Within r²SCAN+rVV10, CsAgYBr5 [C2/c] is found to have a hole effective mass mh* at 3° from [100] of 1.0 m0, a hole effective mass at 3 degrees from the direction perpendicular to the ab plane of 2.1 m0 and a mh* along b of 2.3 m0.
LaCoSeO6 [P312, #149] was studied in r²SCAN+U, where its average Bader charge of La equals 2.31 e, its average Bader charge of Co equals 1.54 e, its average Bader charge of Se equals 2.90 e and its average Bader charge of O equals -1.13 e.
rruffite (Ca2Cu(AsO4)2·2H2O) was studied in r²SCAN+U, where its formation energy per atom equals -1.82 eV per atom.
RhCl4F6 [P2_1/c, #14] was studied in r²SCAN+rVV10, where its distance to the convex hull equals 0.0 meV per atom, its E_coh equals 2.54 eV per atom and its ρ equals 3.24 g/cm³.
ScCoGa3 [Pm-3m, #221] was studied in r2SCAN, where its unscreened Drude plasma energy equals 2.61 eV, its lowest plasmon excitation energy equals 15.21 eV, its fraction of incident sunlight absorbed by an opaque specimen equals 45 %, its visible transmittance T_vis at a film thickness of 10 nm equals 21 % and its absorptive part ε2 of the interband dielectric function averaged from 800 to 2500 nm equals 35.
Ba2BiMnS5 [Cmc2_1, #36] was studied in r²SCAN+rVV10, where its hole effective mass along the a axis equals 4.7 m0, its mh* along b equals 10 m0 and its hole effective mass along the c axis equals 23 m0.
Within r2SCAN, YPdSn3 [I4mm, #107] is found to have an average Bader charge of Y of 1.66 e, an average Bader charge of Pd of -0.98 e and an average Bader charge of Sn of -0.23 e.
C7H4N3OTl [P-1] was studied in r²SCAN+rVV10, where its average Bader charge of Tl equals 0.79 e, its average Bader charge of C equals 0.38 e, its average Bader charge of O equals -0.70 e, its average Bader charge of N equals -1.03 e and its average Bader charge of H equals 0.08 e.
Within r2SCAN, AgVWO6 [P-31c, #163] is found to have a 11 component of the elastic stiffness tensor in Voigt notation of 230 GPa, a 12 component of the elastic stiffness tensor in Voigt notation of 144 GPa, a 13 component of the elastic stiffness tensor in Voigt notation of 43.5 GPa, a 33 component of the elastic stiffness tensor in Voigt notation of 77.8 GPa, a 44 component of the elastic stiffness tensor in Voigt notation of 18.1 GPa and a 15 component of the elastic stiffness tensor in Voigt notation of 4.7 GPa.
Within r2SCAN, Rb2ZrF6 [Cmcm, #63] is found to have a shortest Zr–F distance of 2.05 angstrom and a shortest Rb–F distance of 2.81 angstrom.
V6Rh5Ir [C2/m] was studied in r2SCAN, where its 44 component of the elastic stiffness tensor in Voigt notation equals 131 GPa, its 55 component of the elastic stiffness tensor in Voigt notation equals 96.1 GPa, its 66 component of the elastic stiffness tensor in Voigt notation equals 155 GPa, its 15 component of the elastic stiffness tensor in Voigt notation equals -28.0 GPa, its 25 component of the elastic stiffness tensor in Voigt notation equals 5.7 GPa and its 35 component of the elastic stiffness tensor in Voigt notation equals 3.8 GPa.
Within r2SCAN, ordered ScMg0.5Zn1.5 [P4/mmm, #123] is found to have a reflectance (λ = 450 nm) of 52 %, a reflectance (λ = 550 nm) of 57 %, a reflectance (λ = 633 nm) of 59 % and a reflectance (λ = 650 nm) of 59 %.
Within r2SCAN, ZrSnSb [P4/nmm, #129] is found to have an imaginary part of the interband dielectric function at 3 eV of 22 and an imaginary part of the interband dielectric function at 5 eV of 12.
Within r²SCAN+U, Ag3Cu4F12 [C2/m, #12] is found to have a 4d-projected electron count per Ag site in the occupied bands of 9.7, a silver 4d band centre (filled states only, Fermi level at zero) of -1.66 eV, a 3d-projected electron count per Cu site in the occupied bands of 9.1, a copper 3d band centre (filled states only, Fermi level at zero) of -3.81 eV, a 2p-projected electron count per F site in the occupied bands of 5.7 and a fluorine 2p band centre (filled states only, Fermi level at zero) of -4.13 eV.
Within r²SCAN+rVV10 shifted to the HSE06 gap, KLiPb2Br6 [R3, #146] is found to have a real part of the refractive index at 589 nm with the electric field perpendicular to c of 2.14 and a RI at 589 nm (along c) of 2.12.
YNi3Si3 [I4/mmm, #139] was studied in r2SCAN, where its average atomic basin volume of yttrium from Bader analysis equals 14.3 Å3, its average atomic basin volume of nickel from Bader analysis equals 13.4 Å3 and its average atomic basin volume of silicon from Bader analysis equals 13.5 Å3.
Ca2Ag2In3 [C2/m] was studied in r2SCAN, where its imaginary part of the interband dielectric function at 3 eV equals 8.5 and its imaginary part of the interband dielectric function at 5 eV equals 3.9.
BaCoZn2Ga [P4/mmm, #123] was studied in r2SCAN, where its plasma energy equals 1.80 eV, its root mean square (RMS) electron velocity on the Fermi surface equals 3.15 ×10⁵ m/s, its resistivity–mean free path product (ρλ) equals 58.3 ×10⁻¹⁶ Ω m², its lowest Drude plasma frequency equals 1.72 eV, its maximum plasma frequency equals 1.94 eV and its product of bulk resistivity and mean free path (ρ0λ) along the optimal axis equals 49.2 ×10⁻¹⁶ Ω m².
C5H7Cl3O [P2_1/c, #14] was studied in HSE06, where its calculated minimum direct band gap equals 5.27 eV and its calculated Eg^SOC equals 5.27 eV.
Within HSE06, Ca3Fe2N4 [Imm2, #44] is found to have a calculated band-gap energy of 2.10 eV.
Within r2SCAN, CaAu2Zn2 [I4/mmm, #139] is found to have a formation energy per atom of -0.49 eV per atom.
BaSrSi [P4/nmm, #129] was studied in r2SCAN, where its bulk elastic modulus equals 27 GPa.
Within r²SCAN+U, Fe3Cr2Ti(PO4)6 [P1, #1] is found to have a 3p-projected electron count per P site in the occupied bands of 1.0, a mean energy of the filled phosphorus 3p states measured from the valence band edge of -7.61 eV, a 2p-projected electron count per O site in the occupied bands of 5.1 and a mean energy of the filled oxygen 2p states measured from the valence band edge of -5.38 eV.
Within r²SCAN+U, Ba2Cu2IrO6 [C2/m, #12] is found to have a net spin moment of 0.00 μB per atom.